DFT results

r2SCAN run on In11Ti5 (P4mm), Ge_{In} center (site 6 of 7), 1 out of 22 finished: electronic DOS in a window of about ±0.4 eV centered on the Fermi energy = 0.502 states/eV per atom
vdW-DF-C09 run on Hf2ZrMo3N6 (P-62m) finished: electronic DOS in a window of about ±0.4 eV centered on the Fermi energy = 0.300 states/eV per atom
r²SCAN+rVV10 run on InAuNiPd (Pmmm) finished: electronic DOS in a window of about ±0.4 eV centered on the Fermi energy = 0.404 states/eV per atom
PBEsol run on Y8P3S4 (C2/m), neutral H interstitial, 30-atom cell finished: electronic DOS in a window of about ±0.4 eV centered on the Fermi energy = 0.347 states/eV per atom
OFR2 run on WPt12 (Im-3), neutral C interstitial, 26-atom cell finished: electronic DOS in a window of about ±0.4 eV centered on the Fermi energy = 0.981 states/eV per atom
HSE06 run on Rh2PtCdO6 (Cmmm) finished: electronic DOS in a window of about ±0.4 eV centered on the Fermi energy = 0.281 states/eV per atom
mBEEF run on NbTiC (R3m), Ti_{i} (q = 0) center, supercell of 24 atoms finished: electronic DOS in a window of about ±0.4 eV centered on the Fermi energy = 0.591 states/eV per atom
PBEsol run on ZrNi6Sb (P4/mmm) finished: electronic DOS in a window of about ±0.4 eV centered on the Fermi energy = 0.542 states/eV per atom
r2SCAN run on PdCuLaSb2 (P4/nmm) finished: electronic DOS in a window of about ±0.4 eV centered on the Fermi energy = 0.397 states/eV per atom
MN15-L run on HfNb2Zr3GeSi2 (Amm2) finished: electronic DOS in a window of about ±0.4 eV centered on the Fermi energy = 0.470 states/eV per atom
MS-PBEl run on Ru3Hf5 (P4/mmm), Au_{Ru} center (site 1 of 2), 1 out of 12 finished: electronic DOS in a window of about ±0.4 eV centered on the Fermi energy = 0.695 states/eV per atom
optB86b-vdW run on Ru2BaO6 (Pbam) finished: electronic DOS in a window of about ±0.4 eV centered on the Fermi energy = 0.676 states/eV per atom
HSE06 run on AlAg2Ba (P6_3/mmc) finished: electronic DOS in a window of about ±0.4 eV centered on the Fermi energy = 0.466 states/eV per atom
r2SCAN run on monoclinic BaIrO3 (C2/m), Cl substituting for O (site 1 of 6), 1 in 18 finished: electronic DOS in a window of about ±0.4 eV centered on the Fermi energy = 0.403 states/eV per atom, spin polarization near the Fermi level = -17.48 %, total magnetization of the cell = 2.755 μB, maximum spin magnetic moment on a single atom = 0.589 μB
r²SCAN-L run on Au3NbZr4 (P4/mmm), Pd_{Au} center (8-fold site), 1 out of 12 finished: electronic DOS in a window of about ±0.4 eV centered on the Fermi energy = 1.127 states/eV per atom
HSE06 run on MgPd2Cu (P4/mmm), Pt substituting for Pd, 1 in 16 finished: electronic DOS in a window of about ±0.4 eV centered on the Fermi energy = 0.180 states/eV per atom